ZrTi₂Ta₆ in C2/m by r2SCAN → lowest optical phonon frequency at Γ (imaginary shown as negative) 50.31 cm⁻¹
Mo₂RhCo in P4/mmm by MACE-MPA-0 (machine-learned potential) → lowest optical phonon frequency at Γ (imaginary shown as negative) 116.3 cm⁻¹
Hg₃S₂Se in R3m by Stillinger-Weber (force field) → lowest optical phonon frequency at Γ (imaginary shown as negative) 42.12 cm⁻¹
TiZr3Pt4 in Pmmm by PET-OMat-S (machine-learned potential) → lowest optical phonon frequency at Γ (imaginary shown as negative) -41.12 cm⁻¹